When the reaction O-H* + MoO2Cl2 → O-MoO2Cl* + HCl at a full inhibitor layer of trimethoxy(phenyl)silane (bound by SiPh(OMe)3 + H* → SiC8H11O2* + CH4O; 2.1 per nm²) on amorphous SiO2 surface with an OH density of 4.1 nm⁻² (1.45 nm² cell, gas at 10 Pa) is calculated with transition-state theory on HSE06-D3(BJ)//r2SCAN+rVV10 (remark: not checked against measurements; one patch of a glass that a learned potential made; the slab has a lower form; with estimated vibrations), the log10 of the net rate per site in s⁻¹, ignoring competing reactions (250 °C) is 0.5, the log10 of the net rate per site in s⁻¹, ignoring competing reactions (400 °C) is 0.2 and the log10 of the net rate per site in s⁻¹, ignoring competing reactions (550 °C) is 0.0.
We ran rev-vdW-DF2//r2SCAN+rVV10 on the reaction SiH2(NEt2)2 → C8H21N2Si* + H* (by C-H scission; SiH2(NEt2)2 = bis(diethylamino)silane) at a full inhibitor layer of aniline (bound by aniline → C6H6N* + ½ H2; 2.6 per nm²) on clean (110) surface of molybdenum (1.54 nm² cell) (remark: not checked against measurements) and found that its transition-state energy (relative to the separated reactants) is 2.02 eV, its activation barrier (from the adsorbed state) is 2.70 eV, its shift of the transition-state energy by the inhibitor (inhibited less uninhibited surface, each at its best site) is 4.60 eV and its reaction energy (from the separated reactants to the adsorbed products) is 1.77 eV.
We ran HSE06 on Mn on Ga's site in beta-Ga2O3 (C2/m) (on the Ga site with 6 O neighbours at a mean 2.00 Å, net spin 4 μB at charge 0 and 5 μB at charge -1) (remark: such values missed their lab check) and found that its relaxation energy (charge 0, from the geometry of charge -1) is 1.40 eV, its Huang Rhys factor (charge 0, from the geometry of charge -1) is 27, its effective phonon energy (charge 0, along the 0/-1 configuration coordinate) is 47 meV, its relaxation energy (charge -1, from the geometry of charge 0) is 1.44 eV, its Huang Rhys factor (charge -1, from the geometry of charge 0) is 32 and its effective phonon energy (charge -1, along the 0/-1 configuration coordinate) is 41 meV.
When the reaction Hf* + 4 F* + Sn(acac)2(g) → Hf vacancy + HfF3(acac)(g) + SnF(acac)(g) at a top Hf atom (originally bonded to already come out onto the surface, 6.3 Å from its site, and has 6 F) on fluorinated monoclinic HfO2(-111), with 18.3 F per nm² (in a rebuilt form of the surface, 1.31 nm² cell) is calculated with r2SCAN+rVV10 (remark: this method missed its lab check on which materials etch; the surface has many rebuilt forms, and lower ones may exist; the surface is metastable, as it has a lower form), the overall reaction energy per atom removed is 2.32 eV.
When the reaction RuO* → Ru* + O* on Ru/Si-terminated CsCl-type RuSi(110) is calculated with RPBE//rev-vdW-DF2 (remark: this method puts whole depositions too far uphill), the reaction energy (each species adsorbed separately) is 0.10 eV.
We ran scalar-relativistic PBE0 on an isolated pair of neutral K and Rh atoms (lowest electronic state found, relative to the separate atoms) (remark: not checked against measurements) and found that its interaction energy (2 Å apart) is 0.050 eV and its interaction energy (2.2 Å apart) is -0.456 eV.
We ran r2SCAN on an O atom (bonded to 2 In and 2 Zn at 1.98 to 2.27 Å) in amorphous InGaZnO4 generated with a cooling rate of 270 K/ps (defect-free, quenched sample 5) (remark: such values missed their lab check; a learned potential made the glass; the sign means little, as η is near 1) and found that its quadrupole coupling C_Q of ¹⁷O is -1.19 MHz and its field-gradient asymmetry η is 0.93.
When a free-standing 0.74 nm diameter [001] nanowire of NiSi (Pnma) (20 atoms per repeat, as Ni10Si10, 300 K, current along the wire) is calculated with RPBE on rescaled r2SCAN geometries (remark: not checked against measurements; partly reconstructed from the ideal cut; very sensitive to the Fermi level), the ballistic conductance (Fermi level shifted by -0.2 eV) is 1.60 G₀, the ballistic conductance (Fermi level shifted by -0.1 eV) is 1.53 G₀, the ballistic conductance (Fermi level shifted by +0.1 eV) is 3.89 G₀ and the ballistic conductance (Fermi level shifted by +0.2 eV) is 3.11 G₀.
When the reaction Ru(EtCp)2* → Ru(EtCp)* + (EtCp)* on Ru(0001) precovered with 3.8 NH per nm² (1.59 nm² cell) is calculated with harmonic transition-state theory on rev-vdW-DF2 (remark: this method missed its lab check on clean surfaces' barriers; a lower path, on which other bonds change too, may exist; the path may rise further; only an estimate, as no saddle converged; may be too fast, as any rise to the separated fragments isn't counted), the log10 of the forward rate constant in s⁻¹ (200 °C) is -5.9, the log10 of the forward rate constant in s⁻¹ (300 °C) is -2.5, the log10 of the forward rate constant in s⁻¹ (400 °C) is 0.0 and the log10 of the reaction probability per collision from the gas (300 °C, if the layer doesn't block it) is -11.6.
When Sb-doped 3C-SiC (F-43m, 4.5×10²⁰ cm⁻³, 0.926% of C sites substituted) (periodic array of neutral dopants, at the undoped r2SCAN lattice, no spin-orbit coupling) is calculated with LAK on r2SCAN geometries (remark: not checked against measurements), the Fermi level above the conduction band edge (undoped host with as many electrons in rigid bands) is 0.295 eV and the density of states at the Fermi level (undoped host with as many electrons in rigid bands) is 2.4e+21 per eV per cm³.
We ran rev-vdW-DF2//r2SCAN+rVV10 on the reaction PH3(g) + Cl* → PH2* + HCl(g) (exchange with a surface group; the two bonds swap partners) at a surface Si atom on Cl-covered Si(110) (1.25 nm² cell) (remark: not checked against measurements; includes the strain of a crowded layer) and found that its activation barrier (from the adsorbed state) is 3.14 eV, its transition-state energy (relative to the separated reactants) is 2.96 eV, its reverse barrier (from the adsorbed products) is 2.71 eV and its overall barrier (largest rise from any state to a later one, desorption included) is 3.14 eV.
When the reaction AlCl3F* → AlCl3* + F* on Al-terminated Al3Ti(110) is calculated with r2SCAN+rVV10//rev-vdW-DF2 (remark: the same calculation in rev-vdW-DF2 missed its lab check), the activation barrier from the adsorbed reactant is 0.31 eV.
We ran ωB97M-V/C-PCM//B3LYP-D4 on hydrolytic cleavage of the silicon–nitrogen bond of the SiCN model compound Si(NH2)3-NHCH3 by H2O in an aqueous medium (3 further explicit waters, in pure water, associative path) (remark: this method missed its lab check; ωB97M-V's Si-N barriers are far below those from measured etch rates) and found that its Gibbs energy barrier at 25 °C (largest rise from the reactants or any minimum reached first) is 72.7 kJ/mol and its log10 of the Eyring rate per bond in s⁻¹ (25 °C, in pure water) is 0.1.
We ran transition-state theory on r2SCAN+rVV10 on the reaction MoCl5 → MoCl4* + Cl* at a full inhibitor layer of 3-hexyne (bound by hexyne → C6H9* + ½ H2; 3.0 per nm²) on clean (111) surface of platinum (1.67 nm² cell, gas at 10 Pa) (remark: not checked against measurements; a surface atom is drawn up, over an unknown barrier; an unconfirmed saddle; each molecule is taken to wait as the bound ion; the adsorbed precursor is ionized, so this holds only at about one per cell; the product can fall back, so it assumes a further step that takes 1 s; with estimated vibrations) and found that its log10 of the net rate per site in s⁻¹, ignoring competing reactions (250 °C) is -20.7, its log10 of the net rate per site in s⁻¹, ignoring competing reactions (400 °C) is -17.4 and its log10 of the net rate per site in s⁻¹, ignoring competing reactions (550 °C) is -16.6.
When *CFO → *CF + *O over Rh(111) is calculated with RPBE//rev-vdW-DF2 (remark: not checked against measurements), the reaction energy (each species adsorbed separately) is -0.08 eV.
When Al-site Cl at the [1-10] symmetric tilt Σ3 (112) grain boundary in CsCl-type RhAl (substituting for Al 1.3 Å from the boundary plane, one solute atom per 0.87 nm²) is calculated with r2SCAN (remark: not checked against measurements), the segregation energy from a substitutional site in bulk RhAl (negative if bound) is -1.05 eV.